Computed values

Compound; Case; Theory; Remark; E_ads before reaction (negative = bound) [eV]; Reaction energy from separated reactants to separated products [eV]; Reaction energy ΔE, separated reactants → separated products, at the most favorable site found [eV]; Reaction energy from separated reactants to adsorbed products, before desorption [eV]; Desorption energy of the gaseous product [eV]
α-cristobalite SiO2(101) with 4.9 single Si-OH groups per nm²; "reaction O-SbCl2* + Te(SiMe3)2 → O-SbCl(Te(SiMe3))* + SiMe3Cl (ligand swap with a co-reactant; following O-H* + SbCl3 → O-SbCl2* + HCl; the grafted Sb is bonded to one O of the surface), 1.63 nm² cell"; ωB97M-V//r²SCAN+rVV10; not checked against measurements; -1.06; -0.42; -0.80; -1.21; 0.79